DFT results

Formula  Theory  Remark  Electronic contribution to the reaction energy [eV]  Gibbs free energy change at 200 °C for gaseous reactants and products each at 1 bar [eV]  Gibbs free energy change at 300 °C for gaseous reactants and products each at 1 bar [eV]  Gibbs free energy change at 400 °C for gaseous reactants and products each at 1 bar [eV]
reaction Mo((CH3)3CN)2(N(CH3)2)2(g) + 5 SiHCl3(g) → MoSi2(s) + 3 SiCl4(g) + 2 CH3C(CH2)CH3(g) + 4 HCN(g) + 6 H2(g) + 3 HCl(g)  r²SCAN+rVV10//rev-vdW-DF2  this method missed its lab check, putting depositions too far uphill  10.62  1.39  -0.20  -1.81
reaction NiCp2(g) + H2(g) → Ni(s) + 2 CpH(g)  rev-vdW-DF2  this method missed its lab check, putting depositions too far uphill  -0.91  -0.89  -0.92  -0.94